Within HSE06 + SOC, hole transport in trigonal HgBr2 (space group P-3m1, no. 164) is found to have a Seebeck coefficient at 300 K (doping 1e+18 per cm³) of 542 μV/K, a Seebeck coefficient at 300 K (doping 1e+19 per cm³) of 351 μV/K, a Seebeck coefficient at 300 K (doping 1e+20 per cm³) of 211 μV/K and a Seebeck coefficient at 300 K (doping 1e+21 per cm³) of 129 μV/K.
Mobile electrons in monoclinic CdSiAsP (space group Cc, no. 9) was studied in r2SCAN + SOC, where its Seebeck coefficient at 300 K (doping 1e+18 per cm³) equals -371 μV/K, its Seebeck coefficient at 300 K (doping 1e+19 per cm³) equals -184 μV/K, its Seebeck coefficient at 300 K (doping 1e+20 per cm³) equals -67 μV/K and its Seebeck coefficient at 300 K (doping 1e+21 per cm³) equals -46 μV/K.
Within HSE06 + SOC, hole transport in orthorhombic CdSnSbAs (space group I2_12_12_1, no. 24) is found to have a Seebeck coefficient at 300 K (doping 1e+18 per cm³) of 18 μV/K, a Seebeck coefficient at 300 K (doping 1e+19 per cm³) of 194 μV/K, a Seebeck coefficient at 300 K (doping 1e+20 per cm³) of 78 μV/K and a Seebeck coefficient at 300 K (doping 1e+21 per cm³) of 29 μV/K.
Within r2SCAN + SOC, hole transport in cubic La4Ge3 (space group I-43d, no. 220) (remark: The undoped crystal's own electrons and holes change the coefficient by 10 μV/K or more up to 10¹⁹ per cm³ at 300 K, up to 10²⁰ at 600 K and up to 10²⁰ at 900 K, and the second set's often at heavier doping and lower temperature too. Those values, of which some even have their sign reversed, hang on the overlap, and on giving electrons and holes the same relaxation time. r2SCAN can close a real gap. HSE06 gives these bands no gap) is found to have a Seebeck coefficient at 300 K (doping 1e+18 per cm³) of -2 μV/K, a Seebeck coefficient at 300 K (doping 1e+19 per cm³) of 36 μV/K, a Seebeck coefficient at 300 K (doping 1e+20 per cm³) of 56 μV/K and a Seebeck coefficient at 300 K (doping 1e+21 per cm³) of 38 μV/K.
Electrons in Cd(OH)2 (space group Cm) was studied in HSE06 + SOC, where its Seebeck coefficient at 300 K (doping 1e+18 per cm³) equals -357 μV/K, its Seebeck coefficient at 300 K (doping 1e+19 per cm³) equals -171 μV/K and its Seebeck coefficient at 300 K (doping 1e+20 per cm³) equals -48 μV/K.
Within HSE06 + SOC, electrons in BiInWO6 (space group P-31c) is found to have a Seebeck coefficient at 300 K (doping 1e+18 per cm³) of -524 μV/K, a Seebeck coefficient at 300 K (doping 1e+19 per cm³) of -328 μV/K, a Seebeck coefficient at 300 K (doping 1e+20 per cm³) of -148 μV/K and a Seebeck coefficient at 300 K (doping 1e+21 per cm³) of -41 μV/K.
Hole transport in half-Heusler VRuSb was studied in r2SCAN + SOC (remark: The undoped crystal's own electrons and holes change the coefficient by 10 μV/K or more up to 10¹⁹ per cm³ at 600 K and up to 10²⁰ at 900 K, and the second set's often at heavier doping and lower temperature too. Those values, of which some even have their sign reversed, hang on the gap, and on giving electrons and holes the same relaxation time. HSE06 gives these bands a gap of 1.05 eV), where its Seebeck coefficient at 300 K (doping 1e+18 per cm³) equals 625 μV/K, its Seebeck coefficient at 300 K (doping 1e+19 per cm³) equals 429 μV/K, its Seebeck coefficient at 300 K (doping 1e+20 per cm³) equals 242 μV/K and its Seebeck coefficient at 300 K (doping 1e+21 per cm³) equals 98 μV/K.
Within r2SCAN + SOC, mobile electrons in rhombohedral Zn2In2S5 (space group R3m, no. 160) (remark: The undoped crystal's own electrons and holes change the coefficient by 10 μV/K or more up to 10¹⁸ per cm³ at 600 K and up to 10¹⁹ at 900 K, and the second set's often at heavier doping and lower temperature too. Those values hang on the gap, and on giving electrons and holes the same relaxation time. r2SCAN usually makes a gap too narrow. HSE06 gives these bands a gap of 0.85 eV) is found to have a Seebeck coefficient at 300 K (doping 1e+18 per cm³) of -274 μV/K, a Seebeck coefficient at 300 K (doping 1e+19 per cm³) of -111 μV/K and a Seebeck coefficient at 300 K (doping 1e+20 per cm³) of -32 μV/K.
Mobile electrons in tetragonal Cu2MgSnSe4 (space group I-42m, no. 121) was studied in HSE06 + SOC, where its Seebeck coefficient at 300 K (doping 1e+18 per cm³) equals -238 μV/K, its Seebeck coefficient at 300 K (doping 1e+19 per cm³) equals -86 μV/K and its Seebeck coefficient at 300 K (doping 1e+20 per cm³) equals -28 μV/K.
Hole transport in monoclinic GaVO4 (space group C2/m, no. 12) was studied in r2SCAN + SOC, where its Seebeck coefficient at 300 K (doping 1e+18 per cm³) equals 712 μV/K, its Seebeck coefficient at 300 K (doping 1e+19 per cm³) equals 514 μV/K, its Seebeck coefficient at 300 K (doping 1e+20 per cm³) equals 318 μV/K and its Seebeck coefficient at 300 K (doping 1e+21 per cm³) equals 138 μV/K.
Holes in Zn5TeSe4 (space group I-4m2) was studied in r2SCAN + SOC, where its Seebeck coefficient at 300 K (doping 1e+18 per cm³) equals 417 μV/K, its Seebeck coefficient at 300 K (doping 1e+19 per cm³) equals 234 μV/K, its Seebeck coefficient at 300 K (doping 1e+20 per cm³) equals 114 μV/K and its Seebeck coefficient at 300 K (doping 1e+21 per cm³) equals 64 μV/K.
Electrons in BiRuTe (space group P21/c) was studied in HSE06 + SOC, where its Seebeck coefficient at 300 K (doping 1e+18 per cm³) equals -489 μV/K, its Seebeck coefficient at 300 K (doping 1e+19 per cm³) equals -293 μV/K, its Seebeck coefficient at 300 K (doping 1e+20 per cm³) equals -130 μV/K and its Seebeck coefficient at 300 K (doping 1e+21 per cm³) equals -82 μV/K.
Electrons in Mg4B6O12S (space group I-43m) was studied in HSE06 + SOC, where its Seebeck coefficient at 300 K (doping 1e+18 per cm³) equals -406 μV/K, its Seebeck coefficient at 300 K (doping 1e+19 per cm³) equals -215 μV/K and its Seebeck coefficient at 300 K (doping 1e+20 per cm³) equals -70 μV/K.
Electrons in BaMg2Hf2O7 (space group I4/mmm) was studied in HSE06 + SOC, where its Seebeck coefficient at 300 K (doping 1e+18 per cm³) equals -522 μV/K, its Seebeck coefficient at 300 K (doping 1e+19 per cm³) equals -325 μV/K, its Seebeck coefficient at 300 K (doping 1e+20 per cm³) equals -143 μV/K and its Seebeck coefficient at 300 K (doping 1e+21 per cm³) equals -36 μV/K.
Within r2SCAN + SOC, holes in Cu4HfTe4 (space group I-42m) (remark: The undoped crystal's own electrons and holes change the coefficient by 10 μV/K or more up to 10¹⁸ per cm³ at 900 K, and the second set's often at heavier doping and lower temperature too. Those values hang on the gap, and on giving electrons and holes the same relaxation time. r2SCAN usually makes a gap too narrow. HSE06 gives these bands a gap of 1.88 eV) is found to have a Seebeck coefficient at 300 K (doping 1e+18 per cm³) of 500 μV/K, a Seebeck coefficient at 300 K (doping 1e+19 per cm³) of 310 μV/K, a Seebeck coefficient at 300 K (doping 1e+20 per cm³) of 160 μV/K and a Seebeck coefficient at 300 K (doping 1e+21 per cm³) of 69 μV/K.
Within HSE06 + SOC, hole transport in tetragonal CaRh2Ge2 (space group I4/mmm, no. 139) is found to have a Seebeck coefficient at 300 K (doping 1e+18 per cm³) of 0 μV/K, a Seebeck coefficient at 300 K (doping 1e+19 per cm³) of 0 μV/K, a Seebeck coefficient at 300 K (doping 1e+20 per cm³) of 0 μV/K and a Seebeck coefficient at 300 K (doping 1e+21 per cm³) of 0 μV/K.
Within HSE06 + SOC, mobile electrons in tetragonal Y2CdGe2 (space group P4/mbm, no. 127) is found to have a Seebeck coefficient at 300 K (doping 1e+18 per cm³) of -1 μV/K, a Seebeck coefficient at 300 K (doping 1e+19 per cm³) of -1 μV/K, a Seebeck coefficient at 300 K (doping 1e+20 per cm³) of -1 μV/K and a Seebeck coefficient at 300 K (doping 1e+21 per cm³) of 1 μV/K.
Within r2SCAN + SOC, mobile electrons in cubic Cu3PO4 (space group P-43m, no. 215) (remark: The undoped crystal's own electrons and holes change the coefficient by 10 μV/K or more up to 10²⁰ per cm³ at 300 K, up to 10²⁰ at 600 K and up to 10²⁰ at 900 K, and the second set's often at heavier doping and lower temperature too. Those values, of which some even have their sign reversed, hang on the overlap, and on giving electrons and holes the same relaxation time. r2SCAN can close a real gap. HSE06 gives these bands a gap of 1.15 eV) is found to have a Seebeck coefficient at 300 K (doping 1e+18 per cm³) of 11 μV/K, a Seebeck coefficient at 300 K (doping 1e+19 per cm³) of 10 μV/K, a Seebeck coefficient at 300 K (doping 1e+20 per cm³) of 5 μV/K and a Seebeck coefficient at 300 K (doping 1e+21 per cm³) of -15 μV/K.
Within r2SCAN + SOC, mobile electrons in tetragonal SrC2 (space group I4/mmm, no. 139) is found to have a Seebeck coefficient at 300 K (doping 1e+18 per cm³) of -478 μV/K, a Seebeck coefficient at 300 K (doping 1e+19 per cm³) of -282 μV/K, a Seebeck coefficient at 300 K (doping 1e+20 per cm³) of -112 μV/K and a Seebeck coefficient at 300 K (doping 1e+21 per cm³) of -27 μV/K.
Within r2SCAN + SOC, mobile electrons in monoclinic GaAl2N3 (space group Cc, no. 9) is found to have a Seebeck coefficient at 300 K (doping 1e+18 per cm³) of -373 μV/K, a Seebeck coefficient at 300 K (doping 1e+19 per cm³) of -206 μV/K, a Seebeck coefficient at 300 K (doping 1e+20 per cm³) of -104 μV/K and a Seebeck coefficient at 300 K (doping 1e+21 per cm³) of -30 μV/K.
Within r2SCAN + SOC, mobile electrons in orthorhombic CsBeF3 (space group Pnma, no. 62) is found to have a Seebeck coefficient at 300 K (doping 1e+18 per cm³) of -410 μV/K, a Seebeck coefficient at 300 K (doping 1e+19 per cm³) of -219 μV/K and a Seebeck coefficient at 300 K (doping 1e+20 per cm³) of -72 μV/K.
Hole transport in monoclinic La2YScO6 (space group P2_1/c, no. 14) was studied in HSE06 + SOC, where its Seebeck coefficient at 300 K (doping 1e+18 per cm³) equals 720 μV/K, its Seebeck coefficient at 300 K (doping 1e+19 per cm³) equals 522 μV/K, its Seebeck coefficient at 300 K (doping 1e+20 per cm³) equals 326 μV/K and its Seebeck coefficient at 300 K (doping 1e+21 per cm³) equals 151 μV/K.
Within HSE06 + SOC, mobile electrons in trigonal KLiSO4 is found to have a Seebeck coefficient at 300 K (doping 1e+18 per cm³) of -427 μV/K, a Seebeck coefficient at 300 K (doping 1e+19 per cm³) of -234 μV/K and a Seebeck coefficient at 300 K (doping 1e+20 per cm³) of -81 μV/K.
Within HSE06 + SOC, hole transport in rhombohedral InTe (space group R-3m, no. 166) is found to have a Seebeck coefficient at 300 K (doping 1e+18 per cm³) of 349 μV/K, a Seebeck coefficient at 300 K (doping 1e+19 per cm³) of 169 μV/K and a Seebeck coefficient at 300 K (doping 1e+20 per cm³) of 54 μV/K.